We ran HSE06 on the B1 magnesium selenide(100) surface (outermost layer MgSe, subsurface MgSe, from the bulk band edges) and found that its CBM depth below vacuum is 3.03 eV.